First-principles data

Compound, Symmetry, System, Theory, Remark, Result
"slab model of the orthorhombic Pca21 Hf0.5Zr0.5O2 (111) surface (free-standing, 6 cation layers)", -, "polar axis c, Hf and Zr in alternate planes, with 1 × (OH⁻ added on the positive face and H⁺ added on the negative face), doped with 2 La for Hf and 1 O vacancy per 45 Å² cell, dopants in the outermost cation layer at the polarization's negative face", r2SCAN+rVV10, not checked against measurements; sensitive to the arrangement of H, change on doping in the vacuum-level step (polarization's positive face minus polarization's negative face) 0.60 eV
amorphous GaZnO_x (Ga/Zn = 5/1), -, "O atom (bonded to 3 Ga; 1.92 Å from the defect) at interstitial H (charge -1; as a hydroxyl; nearest metals Ga at 2.5 Å, Ga at 2.5 Å, Ga at 2.5 Å, Zn at 2.6 Å and Ga at 3.2 Å)", LAK on r2SCAN geometries, such values missed their lab check; a learned potential made the glass; metals trap two of the electrons, quadrupole coupling C_Q of ¹⁷O 3.47 MHz
NiSi2, "Fm-3m, No. 225", "Ir(Si) center, element-rich limits at μ_i = μ_i(pure element) or where a vacancy formation energy reaches zero, other compounds neglected", PBEsol on r2SCAN geometries, not checked against measurements; may not be converged with the cell's size, "solution energy (Ni-rich, Ir from bulk Ir) -1.20 eV; solution energy (Si-rich, Ir from bulk Ir) -0.52 eV"
glassy Y2Si2O7, -, "one N2 molecule, guest stationary in the most stable position of one cell, its centre 2.23 Å from the nearest atom of the empty glass, nearest guest–host pair N–O at 2.57 Å", r2SCAN+rVV10, a learned potential made the glass; bonds of the glass change, harmonic wavenumber of the guest with the glass held still (highest mode) 2450 cm-1; harmonic wavenumber of the guest with the glass held still (2nd highest mode) 310 cm-1; harmonic wavenumber of the guest with the glass held still (3rd highest mode) 250 cm-1; harmonic wavenumber of the guest with the glass held still (4th highest mode) 220 cm-1; harmonic wavenumber of the guest with the glass held still (5th highest mode) 180 cm-1; harmonic wavenumber of the guest with the glass held still (6th highest mode) 150 cm-1
Cu, "Fm-3m, No. 225", "Co-Co pair (Co on Cu's site), supercell size: 108 sites", r2SCAN meta-GGA, -, Co-Co distance (in the most stable configuration found) 2.52 Å
CuAu-I Ga0.5Al0.5As, -, "Sr(Ga) center, ordered phase of the alloy", DD-RSH-CAM, may be too deep; a lower state may be missing; a less sure level; this method missed its lab check, transition level above valence band (+1/0) 0.18 eV; transition level below conduction band (+1/0) 1.84 eV; transition level above valence band (0/-1) 0.60 eV; transition level below conduction band (0/-1) 1.41 eV
O on N's site with added H near the interface of pseudomorphic Al0.25Ga0.75N on GaN(0001), -, "3.4 Å into the Al0.25Ga0.75N from interface 1, the Ga face, (0001), of GaN against Al0.25Ga0.75N", r2SCAN meta-GGA, one site in one model; its depth differs with its charge; not checked against measurements, binding energy (positive if bound) relative to a free H atom (Fermi level at the VBM of GaN) 2.22 eV; binding energy (positive if bound) relative to a free H atom (Fermi level at mid-gap of GaN) 1.04 eV
CH3CH(CH3)OH* → CH3CH(CH3)O* + H* on Mo(110) precovered with 4.5 N(CH3)2/nm², -, lateral cell area: 1.12 nm², harmonic transition-state theory on r2SCAN+rVV10//rev-vdW-DF2, "the same calculation in rev-vdW-DF2 missed its lab check on clean surfaces' barriers; the layer rearranges into a higher form than its reference, and a lower one may exist; any barrier to entering the layer is left out; may be too fast, as any rise to the separated fragments isn't counted", "log10 of the reaction probability per collision from the gas (300 °C, if the layer doesn't block it) -3.5"